Computed values

[r2SCAN+rVV10] LiAu3ZrTe4 (P-43m): average volume of lithium atoms by Bader partitioning = 4.0 Å3, average volume of gold atoms by Bader partitioning = 28.4 Å3, average volume of zirconium atoms by Bader partitioning = 15.3 Å3, average volume of tellurium atoms by Bader partitioning = 37.9 Å3
[r2SCAN+U] Gd4Mo4O11 (Pbam): average volume of gadolinium atoms by Bader partitioning = 14.8 Å3, average volume of molybdenum atoms by Bader partitioning = 12.9 Å3, average volume of oxygen atoms by Bader partitioning = 13.4 Å3
[DFT-r2SCAN] Ta2MoPt (P4/mmm): average volume of tantalum atoms by Bader partitioning = 14.2 Å3, average volume of molybdenum atoms by Bader partitioning = 17.0 Å3, average volume of platinum atoms by Bader partitioning = 21.0 Å3
[r2SCAN+rVV10] K(O2)F2 (C2/m): average volume of potassium atoms by Bader partitioning = 19.4 Å3, average volume of oxygen atoms by Bader partitioning = 12.3 Å3, average volume of fluorine atoms by Bader partitioning = 17.2 Å3
[DFT-r2SCAN] Cu4Au4In (I4/m): average volume of copper atoms by Bader partitioning = 11.7 Å3, average volume of gold atoms by Bader partitioning = 19.2 Å3, average volume of indium atoms by Bader partitioning = 16.6 Å3
[r2SCAN+rVV10] C20H20Cl2MnN4O2 (P-1): average volume of nitrogen atoms by Bader partitioning = 14.1 Å3, average volume of hydrogen atoms by Bader partitioning = 5.3 Å3, average volume of manganese atoms by Bader partitioning = 10.5 Å3, average volume of carbon atoms by Bader partitioning = 9.9 Å3, average volume of oxygen atoms by Bader partitioning = 17.9 Å3, average volume of chlorine atoms by Bader partitioning = 33.6 Å3
[r2SCAN+rVV10] Hf2NbTe2 (I4/mmm): average volume of hafnium atoms by Bader partitioning = 16.9 Å3, average volume of niobium atoms by Bader partitioning = 20.2 Å3, average volume of tellurium atoms by Bader partitioning = 33.0 Å3
[DFT-r2SCAN] Mg4Au3 (R-3m): average volume of magnesium atoms by Bader partitioning = 6.5 Å3, average volume of gold atoms by Bader partitioning = 36.0 Å3
[DFT-r2SCAN] BaY4Au5 (P4/mmm): average volume of barium atoms by Bader partitioning = 26.6 Å3, average volume of yttrium atoms by Bader partitioning = 15.6 Å3, average volume of gold atoms by Bader partitioning = 31.1 Å3
[r2SCAN+rVV10] Rb2USe2S2 (Immm): average volume of rubidium atoms by Bader partitioning = 28.6 Å3, average volume of uranium atoms by Bader partitioning = 18.5 Å3, average volume of selenium atoms by Bader partitioning = 35.2 Å3, average volume of sulfur atoms by Bader partitioning = 36.6 Å3
[DFT-r2SCAN] Pm6CrSi2S14 (P1): average volume of promethium atoms by Bader partitioning = 18.1 Å3, average volume of chromium atoms by Bader partitioning = 11.3 Å3, average volume of silicon atoms by Bader partitioning = 5.3 Å3, average volume of sulfur atoms by Bader partitioning = 26.8 Å3
[DFT-r2SCAN] LaCrFeC2 (I-4m2): average volume of lanthanum atoms by Bader partitioning = 20.4 Å3, average volume of chromium atoms by Bader partitioning = 8.9 Å3, average volume of iron atoms by Bader partitioning = 9.9 Å3, average volume of carbon atoms by Bader partitioning = 12.8 Å3